{"compound": "Ca3Be6(B3O10)(BO3)2F", "space_group": "P63/m", "method": "DFT-r2SCAN", "in-plane electron effective mass m*ab [m0]": 5.0, "electron effective mass along c [m0]": 2.5}